Computed values

SevenNet-l3i5 (machine-learned potential) gives Sc4FeTe [C2/c] (remark: without LO-TO splitting) an ω_max(Γ) of 265 cm^-1.

rVV10 predicts that GaSBr [Pmn21] (remark: without LO-TO splitting) has an ω_max(Γ) of 328 cm^-1.

r²SCAN+rVV10 gives CaTlSCl [R3m] (remark: without LO-TO splitting) an ω_max(Γ) of 265 cm^-1.

PBEsol gives In5NP4 [R3m] (remark: without LO-TO splitting) an ω_max(Γ) of 494 cm^-1.

PET-OMat-S (machine-learned potential) gives Sr3Ir2Ga4 [C2/m] (remark: without LO-TO splitting) an ω_max(Γ) of 226 cm^-1.

SevenNet-l3i5 (machine-learned potential) gives Pt4AuSn [P21/m] (remark: without LO-TO splitting) an ω_max(Γ) of 153 cm^-1.

PET-MAD-S 1.6 (machine-learned potential) gives Hg3S2Se [Cmc21] (remark: without LO-TO splitting) an ω_max(Γ) of 267 cm^-1.

SevenNet-0 (machine-learned potential) predicts that LaUAs2 [P4/mmm] (remark: without LO-TO splitting) has an ω_max(Γ) of 162 cm^-1.

PET-OMat-S (machine-learned potential) gives BaY2Ag3 [P4/mmm] (remark: without LO-TO splitting) an ω_max(Γ) of 133 cm^-1.

PBEsol gives Mg2PtPd3 [Cmmm] (remark: without LO-TO splitting) an ω_max(Γ) of 297 cm^-1.

PET-MAD-S 1.6 (machine-learned potential) predicts that SrAu3Sn2 [C2/m] (remark: without LO-TO splitting) has an ω_max(Γ) of 169 cm^-1.

SevenNet-0 (machine-learned potential) gives Zn2HfO4 [Pbam] (remark: without LO-TO splitting) an ω_max(Γ) of 687 cm^-1.